First-principles data

r2SCAN-D4/SMD//B3LYP-D4 gives H$_{3}$O⁺-assisted Si–O bond cleavage by H$_{3}$PO$_{4}$ in the low-k organosilicate cluster model Si(CH$_{3}$)$_{2}$(OH)-OSi(OH)$_{3}$ in aqueous solution (microsolvated by 3 additional H2O, c(preassociated etchant) = 1 mol/L, associative path) (remark: this method missed its lab check) a complexation free energy at 25 °C (reactant complex minus separated reactants) of 11.6 kJ mol⁻¹, a Gibbs energy of activation Δ‡G for TS1 measured from the isolated reactants (formation of the Si-O bond, 25 °C) of 61.7 kJ mol⁻¹, a Gibbs energy of the addition intermediate at 25 °C measured from the isolated reactants of 51.3 kJ mol⁻¹, a Gibbs energy change from the separated reactants to transition state 2 (Si–O bond scission accompanied by 2 hydrogen transfers) at 25 °C of 94.8 kJ mol⁻¹ and a ΔG of the product complex vs. separated reactants (25 °C) of 14.1 kJ mol⁻¹.
r2SCAN-D4/SMD//B3LYP-D4 predicts that the breaking of the Si-N bond of Si(SiH$_{3}$)$_{3}$-NHSiH$_{3}$ by OH⁻ in water (silicon-rich nitride cluster model) (associative pathway, 3 additional explicit waters, etchant concentration 1 mol/L) (remark: this method missed its lab check) has a complexation free energy at 25 °C (reactant complex minus separated reactants) of 25.5 kJ mol⁻¹, a Gibbs energy of activation Δ‡G for TS1 measured from the isolated reactants (formation of the Si-O bond, 25 °C) of 38.2 kJ mol⁻¹, a Gibbs energy of the addition intermediate at 25 °C measured from the isolated reactants of 19.5 kJ mol⁻¹, a free energy of the second transition state (Si–N bond breaking and hydrogen transfer) with respect to the isolated reactants at 25 °C of 57.0 kJ mol⁻¹ and a ΔG of the product complex vs. separated reactants (25 °C) of -32.3 kJ mol⁻¹.
PBE0-D3(BJ)/SMD//B3LYP-D4 gives the aqueous Zr(OH)F$_{2}$-OZr(OH)$_{3}$ + F⁻ reaction (Zr–O cleavage, ZrO$_{2}$ cluster model) (with 3 extra explicit water molecules and 1 M etchant, route where the new group first attaches to the metal) (remark: this method missed its lab check; includes the metal's uptake of water; the metal may hold too few waters; forms with a further bridge, which can be much lower, were left out) a complexation free energy at 25 °C (reactant complex minus separated reactants) of -48.6 kJ mol⁻¹, a ΔG$_{TS1}$ referenced to the separate reactants (Zr–F bond making and H transfer, T = 25 °C) of -30.1 kJ mol⁻¹, a ΔG of the first intermediate (bond unbroken, new non-aqua ligand on the metal) vs. separated reactants at 25 °C of -90.1 kJ mol⁻¹, a relative free energy of the second transition structure (H transfer) at 25 °C, with the sum of the isolated reactants set to zero of -52.2 kJ mol⁻¹, a second-intermediate free energy referenced to the free reactants (bond not yet broken, entering group other than water bonded to the metal, 25 °C) of -104.2 kJ mol⁻¹ and a ΔG(separated reactants → Zr-O cleavage TS3) at 25 °C of -46.0 kJ mol⁻¹.
ωB97M-V/C-PCM//B3LYP-D4 predicts that the aqueous cleavage of the Cd-Se bond of Cd(OH)(H2O)2-SeH (a cluster model of CdSe) by HBr (3 further explicit waters, etchant at 1 mol/L, its parts already together, a path on which the metal first binds the new group) (remark: this method missed its lab check; includes the metal's uptake of water; the metal may hold too few waters) has a complexation free energy at 25 °C (reactant complex minus separated reactants) of -91.4 kJ mol⁻¹, a Gibbs energy of activation Δ‡G for TS1 measured from the isolated reactants (formation of the Cd-Br bond, 25 °C) of -89.8 kJ mol⁻¹, a relative Gibbs energy ΔG of the intermediate (bond uncleaved, incoming non-water group bound to the metal, 25 °C, separated reactants as zero) of -105.2 kJ mol⁻¹, a ΔG(isolated reactants → transition state 2) for cleavage of the Cd–Se bond at 25 °C of -54.1 kJ mol⁻¹ and a ΔG of the product complex vs. separated reactants (25 °C) of -62.6 kJ mol⁻¹.
LC-ωPBE-D3(BJ)/SMD//B3LYP-D4 gives the aqueous Y(OH)$_{2}$(H$_{2}$O)-OY(OH)$_{2}$(H$_{2}$O) + H$_{2}$O$_{2}$ reaction (Y–O cleaved, etchant O–O bond preserved, Y$_{2}$O$_{3}$ cluster model) (with 3 extra explicit water molecules and 1 M etchant, route where the new group first attaches to the metal) (remark: this method missed its lab check; includes the metal's uptake of water; the metal may hold too few waters; forms with a further bridge, which can be much lower, were left out) a complexation free energy at 25 °C (reactant complex minus separated reactants) of -69.9 kJ mol⁻¹, a Gibbs energy of activation Δ‡G for TS1 measured from the isolated reactants (formation of the Y-O bond, 25 °C) of -39.1 kJ mol⁻¹, a relative Gibbs energy ΔG of the intermediate (bond uncleaved, incoming non-water group bound to the metal, 25 °C, separated reactants as zero) of -85.4 kJ mol⁻¹, a ΔG(isolated reactants → transition state 2) for cleavage of the Y–O bond at 25 °C of -42.1 kJ mol⁻¹ and a ΔG of the product complex vs. separated reactants (25 °C) of -60.5 kJ mol⁻¹.
r2SCAN-D4/SMD//B3LYP-D4 gives Ge-Ge scission by OH⁻(aq) (Ge model cluster: GeH$_{2}$(GeH$_{3}$)-GeH$_{3}$) (+1 explicit H2O, [etchant] = 1 M, direct attack, no adduct formed) (remark: this method missed its lab check; with so few waters the separated reactants lie too high, so the etchant seems too reactive) a complexation free energy at 25 °C (reactant complex minus separated reactants) of 26.2 kJ mol⁻¹, a relative Gibbs energy ΔG of the intermediate (bond cleaved, incoming group bound to the central atom, 25 °C, separated reactants as zero) of 50.0 kJ mol⁻¹, a relative free energy of the second transition structure (H transfer) at 25 °C, with the sum of the isolated reactants set to zero of 74.2 kJ mol⁻¹ and a ΔG of the product complex vs. separated reactants (25 °C) of 35.1 kJ mol⁻¹.
PBE0-D3(BJ)/SMD//B3LYP-D4 gives the aqueous cleavage of the In-O bond of [In(OH)3-OSi(OH)3]⁻ (a cluster model of a silicate of In) by H2O2 (keeping its O-O bond) (with 3 extra explicit water molecules and 1 M etchant, route where the new group first attaches to the metal) (remark: this method missed its lab check; includes the metal's uptake of water; the metal may hold too few waters; forms with a further bridge, which can be much lower, were left out) a complexation free energy at 25 °C (reactant complex minus separated reactants) of -5.7 kJ mol⁻¹, a Gibbs energy of activation Δ‡G for TS1 measured from the isolated reactants (formation of the In-O bond, 25 °C) of -0.2 kJ mol⁻¹, a ΔG of the first intermediate (bond unbroken, new non-aqua ligand on the metal) vs. separated reactants at 25 °C of -1.3 kJ mol⁻¹, a TS2 free energy vs. free reactants (2 H transfers, 25 °C) of 14.1 kJ mol⁻¹ and a second-intermediate free energy referenced to the free reactants (bond not yet broken, entering group other than water bonded to the metal, 25 °C) of 16.4 kJ mol⁻¹.
r2SCAN-D4/SMD//B3LYP-D4 predicts that the aqueous cleavage of the Si-N bond of Si(CH3)(NH2)2-NHSiH3 (a cluster model of SiCN) by HF with H3PO4 (3 further explicit waters, etchant at 1 mol/L, its parts already together, associative path) (remark: this method missed its lab check) has a complexation free energy at 25 °C (reactant complex minus separated reactants) of -26.8 kJ mol⁻¹, a Gibbs energy of activation Δ‡G for TS1 measured from the isolated reactants (formation of the Si-F bond, 25 °C) of -14.1 kJ mol⁻¹, a relative Gibbs energy of intermediate 1 (adduct, 25 °C, separated reactants = 0) of -72.1 kJ mol⁻¹, a ΔG(IM2) relative to isolated reactants (adduct, T = 25 °C) of -43.8 kJ mol⁻¹, a TS3 free energy relative to the reactants at infinite separation (Si-O bond-forming step with H transfer, T = 25 °C) of -32.0 kJ mol⁻¹ and a ΔG(separated reactants → adduct IM3) at 25 °C of -98.0 kJ mol⁻¹.
LC-ωPBE-D3(BJ)/SMD//B3LYP-D4 predicts that the reaction of SiH(SiH$_{3}$)F-SiH$_{3}$ with H$_{2}$O$_{2}$/HCl in water (Si-Si bond oxidation, silicon cluster model) (extra explicit H2O: 3, etchant: 1 M and preassociated, oxidation: multistep) (remark: this method missed its lab check) has a complexation free energy at 25 °C (reactant complex minus separated reactants) of 7.3 kJ mol⁻¹, a Gibbs energy of the addition intermediate at 25 °C measured from the isolated reactants of 65.7 kJ mol⁻¹, a Gibbs energy of the second transition state relative to the separated reactants (2 Si-O bonds form, Si-Si breaks, O-O breaks and H transfer, 25 °C) of 114.3 kJ/mol and a ΔG of the product complex vs. separated reactants (25 °C) of -502.9 kJ mol⁻¹.
r2SCAN-D4/SMD//B3LYP-D4 predicts that the aqueous oxidation of the Ge-Si bond of Ge(SiH3)2(OH)-SiH3 (a cluster model of SiGe) by peracetic acid with HF (3 further explicit waters, etchant at 1 mol/L, its parts already together, one-step oxidation) (remark: this method missed its lab check) has a complexation free energy at 25 °C (reactant complex minus separated reactants) of 13.0 kJ mol⁻¹, a Gibbs energy barrier ΔG‡ from separated reactants, new Ge-O and Si-O bonds, cleaved Ge-Si and O-O bonds and H transfer, 25 °C of 46.9 kJ mol⁻¹ and a ΔG of the product complex vs. separated reactants (25 °C) of -419.6 kJ mol⁻¹.
PBE0-D3(BJ)/SMD//B3LYP-D4 gives HF-mediated Sc–N bond scission in the ScN model cluster ScCl$_{2}$(H$_{2}$O)-NHSc(OH)$_{2}$(H$_{2}$O) in water (with 3 extra explicit water molecules and 1 M etchant, route where the new group first attaches to the metal) (remark: this method missed its lab check; includes the metal's uptake of water; the metal may hold too few waters; forms with a further bridge, which can be much lower, were left out) a complexation free energy at 25 °C (reactant complex minus separated reactants) of -84.7 kJ mol⁻¹, a Gibbs energy of activation Δ‡G for TS1 measured from the isolated reactants (formation of the Sc-F bond, 25 °C) of -54.1 kJ mol⁻¹, a relative Gibbs energy ΔG of the intermediate (bond uncleaved, incoming non-water group bound to the metal, 25 °C, separated reactants as zero) of -118.9 kJ mol⁻¹, a Gibbs energy change from the separated reactants to transition state 2 (Sc–N bond scission accompanied by 2 hydrogen transfers) at 25 °C of -60.2 kJ mol⁻¹ and a ΔG of the product complex vs. separated reactants (25 °C) of -174.0 kJ mol⁻¹.
ωB97M-V/C-PCM//B3LYP-D4 predicts that H$_{3}$PO$_{4}$-mediated Si–O bond scission in the SiO$_{2}$ model cluster Si(OH)$_{3}$-OSiH$_{3}$ in water (associative pathway, 4 additional explicit waters, etchant concentration 1 mol/L) (remark: this method missed its lab check) has a complexation free energy at 25 °C (reactant complex minus separated reactants) of 26.2 kJ mol⁻¹, a Gibbs energy of the addition intermediate at 25 °C measured from the isolated reactants of 52.7 kJ mol⁻¹, a free energy of the second transition state (Si–O bond breaking and hydrogen transfer) with respect to the isolated reactants at 25 °C of 75.9 kJ mol⁻¹ and a ΔG of the product complex vs. separated reactants (25 °C) of 26.5 kJ mol⁻¹.
r2SCAN-D4/SMD//B3LYP-D4 predicts that attack of H$_{2}$O$_{2}$ on the oxidized tungsten nitride surface model WO$_{2}$(OH)-NHWO$_{2}$OH in water that cleaves W–N and leaves O–O intact (with 3 extra explicit water molecules and 1 M etchant, route where the new group first attaches to the metal) (remark: this method missed its lab check; includes the metal's uptake of water; the metal may hold too few waters; forms with a further bridge, which can be much lower, were left out) has a complexation free energy at 25 °C (reactant complex minus separated reactants) of -41.1 kJ mol⁻¹, a Gibbs energy of activation Δ‡G for TS1 measured from the isolated reactants (formation of the W-O bond, 25 °C) of -36.4 kJ mol⁻¹, a relative Gibbs energy ΔG of the intermediate (bond uncleaved, incoming non-water group bound to the metal, 25 °C, separated reactants as zero) of -47.7 kJ mol⁻¹, a ΔG(isolated reactants → transition state 2) for cleavage of the W–N bond at 25 °C of -27.1 kJ mol⁻¹ and a ΔG of the product complex vs. separated reactants (25 °C) of -137.4 kJ mol⁻¹.
ωB97M-V/C-PCM//B3LYP-D4 predicts that aqueous Si-Cl bond hydrolysis in the halogen-etched Si model cluster Si(SiH$_{3}$)$_{3}$-Cl (direct pathway with no adduct intermediate, in pure water, 6 extra water molecules treated explicitly) (remark: this method missed its lab check) has a complexation free energy at 25 °C (reactant complex minus separated reactants) of 23.7 kJ mol⁻¹, a free-energy barrier from the separated reactants for Si–O bond formation and Si–Cl bond cleavage with hydrogen transfer at 25 °C of 41.3 kJ mol⁻¹ and a ΔG of the product complex vs. separated reactants (25 °C) of 5.6 kJ mol⁻¹.
PBE0-D3(BJ)/SMD//B3LYP-D4 gives HF$_{2}$⁻(aq) cleaving the Ge-Ge bond of Ge(OH)-Ge at a corner of a ten-atom germanium cluster capped with H modelling a (111) surface (associative pathway, 3 additional explicit waters, etchant concentration 1 mol/L) (remark: this method missed its lab check) a complexation free energy at 25 °C (reactant complex minus separated reactants) of 19.2 kJ mol⁻¹, a ΔG$_{TS1}$ referenced to the separate reactants (Ge–F bond making and H transfer, T = 25 °C) of 99.5 kJ mol⁻¹, a relative Gibbs energy of intermediate 1 (adduct, 25 °C, separated reactants = 0) of 96.8 kJ mol⁻¹, a Gibbs free energy of the second intermediate (bond cleaved, new group on the central atom) relative to the separated reactants at 25 °C of 112.8 kJ mol⁻¹, a ΔG(INT3) vs. separated reactants (bond broken, new group on the center, 25 °C) of 133.8 kJ mol⁻¹ and a ΔG of the product complex vs. separated reactants (25 °C) of 43.4 kJ mol⁻¹.
r2SCAN-D4/SMD//B3LYP-D4 predicts that the aqueous cleavage of the Si-C bond of Si(OH)-CH2 at a corner of the cage Si4(CH2)6, whose other corners bear H (a cluster model of SiC) by acid hydrolysis with H3O⁺ (3 additional explicit water molecules, 1 M etchant, dissociative pathway) (remark: this method missed its lab check; probably too high, as the hydronium must stay beside the bond) has a complexation free energy at 25 °C (reactant complex minus separated reactants) of 24.7 kJ mol⁻¹, a Gibbs energy of the first transition state relative to the separated reactants (Si-C breaks and 3 H transfers, 25 °C) of 145.3 kJ/mol, a Gibbs free energy of the intermediate (bond cleaved, nothing in its place) relative to the separated reactants at 25 °C of 62.2 kJ mol⁻¹ and a ΔG of the product complex vs. separated reactants (25 °C) of -42.7 kJ mol⁻¹.
LC-ωPBE-D3(BJ)/SMD//B3LYP-D4 predicts that the aqueous cleavage of the Si-Ge bond of SiH2(GeH3)-GeH3 (a cluster model of SiGe) by F⁻ (no further explicit waters, etchant at 1 mol/L, associative path) (remark: this method missed its lab check; with so few waters the separated reactants lie too high, so the etchant seems too reactive) has a complexation free energy at 25 °C (reactant complex minus separated reactants) of 17.4 kJ mol⁻¹, a Gibbs energy of the addition intermediate at 25 °C measured from the isolated reactants of -17.1 kJ mol⁻¹ and a ΔG of the product complex vs. separated reactants (25 °C) of 15.6 kJ mol⁻¹.
r2SCAN-D4/SMD//B3LYP-D4 predicts that the wet-etch step in which aqueous OH⁻ breaks the Ge-Se bond of the GeSe cluster model GeH$_{2}$(OH)-SeGeH$_{3}$ (3 additional explicit water molecules, 1 M etchant, direct pathway without adduct formation) (remark: this method missed its lab check) has a complexation free energy at 25 °C (reactant complex minus separated reactants) of -0.9 kJ mol⁻¹, a free-energy barrier from the separated reactants for Ge–O bond formation and Ge–Se bond cleavage with hydrogen transfer at 25 °C of 31.7 kJ mol⁻¹ and a ΔG of the product complex vs. separated reactants (25 °C) of -20.4 kJ mol⁻¹.
r2SCAN-D4/SMD//B3LYP-D4 predicts that aqueous etching of the B–O linkage of the cluster BF$_{2}$-OSi(OH)$_{3}$, modelling borosilicate glass, by two HF molecules (microsolvated by 3 additional H2O, c(preassociated etchant) = 1 mol/L, associative path) (remark: this method missed its lab check) has a complexation free energy at 25 °C (reactant complex minus separated reactants) of 9.1 kJ mol⁻¹, a Gibbs free energy of the first transition state (B-F bond formation and 3 H transfers) relative to the separated reactants at 25 °C of 4.2 kJ mol⁻¹, a relative Gibbs energy of intermediate 1 (adduct, 25 °C, separated reactants = 0) of -43.9 kJ mol⁻¹, a ΔG(IM2) relative to isolated reactants (adduct, T = 25 °C) of -28.8 kJ mol⁻¹ and a ΔG of the product complex vs. separated reactants (25 °C) of -62.3 kJ mol⁻¹.
ωB97M-V/C-PCM//B3LYP-D4 gives the aqueous cleavage of the Hf-N bond of Hf(OH)3-NH2 (a cluster model of the oxidised surface of a nitride of Hf) by water (3 further explicit waters, in pure water, hydrolysis) (remark: this method missed its lab check; includes the metal's uptake of water; the metal may hold too few waters) a complexation free energy at 25 °C (reactant complex minus separated reactants) of -139.5 kJ mol⁻¹, a Gibbs energy of the activated complex for hafnium–nitrogen bond rupture minus that of the isolated reactants at 25 °C of -89.5 kJ mol⁻¹ and a ΔG of the product complex vs. separated reactants (25 °C) of -121.0 kJ mol⁻¹.
LC-ωPBE-D3(BJ)/SMD//B3LYP-D4 predicts that the aqueous cleavage of the Ta-O bond of TaO(OH)2-OTaO(OH)2 (a cluster model of Ta2O5) by HO2⁻ (keeping its O-O bond) (3 further explicit waters, etchant at 1 mol/L, a path on which the metal first binds the new group) (remark: this method missed its lab check; includes the metal's uptake of water; the metal may hold too few waters; forms with a further bridge, which can be much lower, were left out) has a complexation free energy at 25 °C (reactant complex minus separated reactants) of -124.4 kJ mol⁻¹, a Gibbs energy of activation Δ‡G for TS1 measured from the isolated reactants (formation of the Ta-O bond, 25 °C) of -118.0 kJ mol⁻¹, a ΔG of the first intermediate (bond unbroken, new non-aqua ligand on the metal) vs. separated reactants at 25 °C of -132.6 kJ mol⁻¹, a relative free energy of the second transition structure (H transfer) at 25 °C, with the sum of the isolated reactants set to zero of -126.7 kJ mol⁻¹, a second-intermediate free energy referenced to the free reactants (bond not yet broken, entering group other than water bonded to the metal, 25 °C) of -156.1 kJ mol⁻¹ and a Gibbs free energy of the third intermediate (bond intact, new non-water ligand on the metal) relative to the separated reactants at 25 °C of -173.1 kJ mol⁻¹.
ωB97M-V/SMD//B3LYP-D4 gives aqueous-phase Si–N bond cleavage by H2O in the silicon nitride model cluster SiF$_{3}$-NHSiH$_{3}$ (no additional explicit waters, 1 M etchant, associative pathway) (remark: this method missed its lab check) a complexation free energy at 25 °C (reactant complex minus separated reactants) of 13.8 kJ mol⁻¹, a ΔG$_{TS1}$ referenced to the separate reactants (Si–O bond making and H transfer, T = 25 °C) of 105.2 kJ mol⁻¹, a Gibbs energy of the addition intermediate at 25 °C measured from the isolated reactants of -24.3 kJ mol⁻¹, a ΔG(isolated reactants → transition state 2) for cleavage of the Si–N bond at 25 °C of -5.7 kJ mol⁻¹ and a ΔG of the product complex vs. separated reactants (25 °C) of -15.6 kJ mol⁻¹.
ωB97M-V/C-PCM//B3LYP-D4 predicts that the reaction of SiH(OH)$_{2}$-SiH$_{3}$ with H$_{2}$O$_{2}$/NH$_{3}$ in water (Si-Si bond oxidation, silicon cluster model) (extra explicit H2O: 3, etchant: 1 M and preassociated, oxidation: multistep) (remark: this method missed its lab check) has a complexation free energy at 25 °C (reactant complex minus separated reactants) of 24.6 kJ mol⁻¹, a Gibbs energy of activation Δ‡G for TS1 measured from the isolated reactants (formation of the Si-O bond, 25 °C) of 46.7 kJ mol⁻¹, a Gibbs energy of the addition intermediate at 25 °C measured from the isolated reactants of 35.2 kJ mol⁻¹, a TS2 free energy at 25 °C referenced to infinitely separated reactants (Si-O bond making, Si-Si and O-O bond breaking, 2 H transfers) of 46.1 kJ mol⁻¹ and a ΔG of the product complex vs. separated reactants (25 °C) of -531.4 kJ mol⁻¹.
LC-ωPBE-D3(BJ)/SMD//B3LYP-D4 gives the reaction of InF$_{2}$(H$_{2}$O)–NHIn(OH)$_{2}$(H$_{2}$O) (model compound for InN) with HF and the H$_{3}$O⁺ ion that cleaves the In–N linkage in water (3 extra explicit H2O, [preassociated etchant] = 1 M, via initial coordination of the entering group to the metal) (remark: this method missed its lab check; includes the metal's uptake of water; the metal may hold too few waters; forms with a further bridge, which can be much lower, were left out) a complexation free energy at 25 °C (reactant complex minus separated reactants) of -108.2 kJ mol⁻¹, a Gibbs energy of activation Δ‡G for TS1 measured from the isolated reactants (formation of the In-F bond, 25 °C) of -84.1 kJ mol⁻¹, a relative Gibbs energy ΔG of the intermediate (bond uncleaved, incoming non-water group bound to the metal, 25 °C, separated reactants as zero) of -120.9 kJ mol⁻¹, a Gibbs energy change from the separated reactants to transition state 2 (In–N bond scission accompanied by 2 hydrogen transfers) at 25 °C of -36.9 kJ mol⁻¹ and a ΔG of the product complex vs. separated reactants (25 °C) of -139.8 kJ mol⁻¹.
r2SCAN-D4/SMD//B3LYP-D4 gives the aqueous cleavage of the Si-O bond of Si-OH at a corner of the cube Si8O12, whose other corners bear H (a cluster model of SiO2) by HF2⁻ (3 further explicit waters, etchant at 1 mol/L, associative path) (remark: this method missed its lab check) a complexation free energy at 25 °C (reactant complex minus separated reactants) of 16.7 kJ mol⁻¹, a Gibbs energy of activation Δ‡G for TS1 measured from the isolated reactants (formation of the Si-F bond, 25 °C) of 48.6 kJ mol⁻¹, a relative Gibbs energy of intermediate 1 (adduct, 25 °C, separated reactants = 0) of 30.9 kJ mol⁻¹, a TS2 free energy vs. free reactants (2 H transfers, 25 °C) of 44.5 kJ mol⁻¹, a ΔG(IM2) relative to isolated reactants (adduct, T = 25 °C) of 39.6 kJ mol⁻¹ and a ΔG(separated reactants → Si-O cleavage TS3) at 25 °C of 51.9 kJ mol⁻¹.
r2SCAN-D4/SMD//B3LYP-D4 gives Al silicate Al-O scission by OH⁻ (Al(OH)$_{2}$(H$_{2}$O)-OSi(OH)$_{3}$ cluster, aqueous phase) (hydrolytic pathway, 1 M etchant, 3 added explicit waters) (remark: this method missed its lab check; includes the metal's uptake of water; the metal may hold too few waters; forms with a further bridge, which can be much lower, were left out) a complexation free energy at 25 °C (reactant complex minus separated reactants) of -79.9 kJ mol⁻¹, a Gibbs energy of the activated complex for aluminum–oxygen bond rupture minus that of the isolated reactants at 25 °C of -25.9 kJ mol⁻¹ and a ΔG of the product complex vs. separated reactants (25 °C) of -64.5 kJ mol⁻¹.
LC-ωPBE-D3(BJ)/SMD//B3LYP-D4 gives the scission of the Si-N bond of SiF$_{3}$-NHSi(NH$_{2}$)$_{3}$ (a Si3N4 model cluster) by OH⁻ in aqueous solution (associative pathway, 3 additional explicit waters, etchant concentration 1 mol/L) (remark: this method missed its lab check) a complexation free energy at 25 °C (reactant complex minus separated reactants) of 22.2 kJ mol⁻¹, a ΔG$_{TS1}$ referenced to the separate reactants (Si–O bond making and H transfer, T = 25 °C) of 40.1 kJ mol⁻¹, a relative Gibbs energy of intermediate 1 (adduct, 25 °C, separated reactants = 0) of -66.5 kJ mol⁻¹, a relative free energy of the second transition structure (H transfer) at 25 °C, with the sum of the isolated reactants set to zero of -8.9 kJ mol⁻¹, a ΔG(IM2) relative to isolated reactants (adduct, T = 25 °C) of -14.9 kJ mol⁻¹ and a ΔG(separated reactants → adduct IM3) at 25 °C of -29.3 kJ mol⁻¹.
DLPNO-CCSD(T)/CBS//B3LYP-D4 plus ωB97M-V/SMD solvation predicts that the reaction of SiH$_{2}$F-SiH$_{3}$ with H$_{2}$O$_{2}$/HCl in water (Si-Si bond oxidation, silicon cluster model) (3 additional explicit water molecules, 1 M preassociated etchant, single-step oxidation) (remark: this method missed its lab check) has a complexation free energy at 25 °C (reactant complex minus separated reactants) of 23.6 kJ mol⁻¹, a ΔG‡ (separated-reactant reference), 3 Si-O bonds form while Si-Si and O-O break and 2 H transfer, 25 °C of 94.8 kJ mol⁻¹ and a ΔG of the product complex vs. separated reactants (25 °C) of -529.3 kJ mol⁻¹.
ωB97M-V/C-PCM//B3LYP-D4 predicts that the aqueous cleavage of the Si-Si bond of Si(SiH3)(OH)2-SiH3 (a cluster model of silicon) by OH⁻ (4 further explicit waters, etchant at 1 mol/L, associative path) (remark: this method missed its lab check) has a complexation free energy at 25 °C (reactant complex minus separated reactants) of -22.0 kJ mol⁻¹, a Gibbs energy of activation Δ‡G for TS1 measured from the isolated reactants (formation of the Si-O bond, 25 °C) of 28.1 kJ mol⁻¹, a relative Gibbs energy of intermediate 1 (adduct, 25 °C, separated reactants = 0) of 6.0 kJ mol⁻¹, a Gibbs free energy of the second intermediate (bond cleaved, new group on the central atom) relative to the separated reactants at 25 °C of -26.4 kJ mol⁻¹, a G(TS3, H transfer) − G(isolated reactants) at 25 °C of -14.4 kJ mol⁻¹ and a ΔG of the product complex vs. separated reactants (25 °C) of -128.9 kJ mol⁻¹.
LC-ωPBE-D3(BJ)/SMD//B3LYP-D4 gives silicon nitride Si-N scission by OH⁻ with N(CH$_{3}$)$_{4}$⁺ (aqueous, cluster model Si(NHSiH$_{3}$)(NH$_{2}$)$_{2}$-NH$_{2}$) (microsolvated by 3 additional H2O, c(preassociated etchant) = 1 mol/L, associative path) (remark: this method missed its lab check) a complexation free energy at 25 °C (reactant complex minus separated reactants) of 17.9 kJ mol⁻¹, a Gibbs energy of activation Δ‡G for TS1 measured from the isolated reactants (formation of the Si-O bond, 25 °C) of 69.3 kJ mol⁻¹, a relative Gibbs energy of intermediate 1 (adduct, 25 °C, separated reactants = 0) of 36.3 kJ mol⁻¹, a ΔG(IM2) relative to isolated reactants (adduct, T = 25 °C) of 14.5 kJ mol⁻¹, a ΔG(separated reactants → adduct IM3) at 25 °C of 19.9 kJ mol⁻¹ and a ΔG of the product complex vs. separated reactants (25 °C) of -41.5 kJ mol⁻¹.
PBE0-D3(BJ)/SMD//B3LYP-D4 predicts that the reaction SiF$_{3}$-SiH$_{2}$SiH$_{3}$ + HF$_{2}$⁻ (Si-Si cleavage, aqueous, Si cluster model) (associative pathway, 3 additional explicit waters, etchant concentration 1 mol/L) (remark: this method missed its lab check) has a complexation free energy at 25 °C (reactant complex minus separated reactants) of 26.8 kJ mol⁻¹, a relative Gibbs energy of intermediate 1 (adduct, 25 °C, separated reactants = 0) of -12.3 kJ mol⁻¹, a ΔG‡ of TS2 (Si–F bond making with H transfer, 25 °C) measured from the separated reactants of 14.3 kJ mol⁻¹, a ΔG(IM2) relative to isolated reactants (adduct, T = 25 °C) of 0.0 kJ mol⁻¹, a Gibbs energy of the third transition state relative to the separated reactants (Si-Si breaks and H transfer, 25 °C) of 47.7 kJ/mol and a ΔG of the product complex vs. separated reactants (25 °C) of -119.0 kJ mol⁻¹.
LC-ωPBE-D3(BJ)/SMD//B3LYP-D4 predicts that the aqueous cleavage of the Si-Br bond of Si(SiH3)3-Br (a cluster model of silicon after a halogen's etch) by water (1 further explicit water, in pure water, associative path) (remark: this method missed its lab check) has a complexation free energy at 25 °C (reactant complex minus separated reactants) of 25.7 kJ mol⁻¹, a Gibbs energy of activation Δ‡G for TS1 measured from the isolated reactants (formation of the Si-O bond, 25 °C) of 28.3 kJ mol⁻¹, a Gibbs energy of the addition intermediate at 25 °C measured from the isolated reactants of 26.7 kJ mol⁻¹ and a ΔG of the product complex vs. separated reactants (25 °C) of 29.8 kJ mol⁻¹.